EAM (force field) gives Al5CuMoW (P4/mmm) a lowest zone-center optical phonon frequency (negative if imaginary) of 78.60 cm⁻¹.

PET-OMat-S (machine-learned potential) predicts that GeSi7 (Pmm2) (at p = 2 GPa) has a lowest zone-center optical phonon frequency (negative if imaginary) of 110.3 cm⁻¹.

PET-OMat-S (machine-learned potential) predicts that Nb3ZrSi4 (Pmmm) has a lowest zone-center optical phonon frequency (negative if imaginary) of -91.11 cm⁻¹.

PBE+D3(BJ) gives Pt2SnS6 (P-3m1) a lowest zone-center optical phonon frequency (negative if imaginary) of 30.42 cm⁻¹.

DFT-PBEsol predicts that Zr2CN (R-3m) has a lowest zone-center optical phonon frequency (negative if imaginary) of 172.7 cm⁻¹.

PET-MAD-S 1.6+D3(BJ) (machine-learned potential) predicts that double perovskite BYNO has a lowest zone-center optical phonon frequency (negative if imaginary) of -88.65 cm⁻¹.

Stillinger-Weber (force field) gives CdZnSSe (P3m1) (+3.6% uniaxial strain along [0001]) a lowest zone-center optical phonon frequency (negative if imaginary) of 92.45 cm⁻¹.

DFT-PBE gives Al2AsBi (P3m1) a lowest zone-center optical phonon frequency (negative if imaginary) of 44.20 cm⁻¹.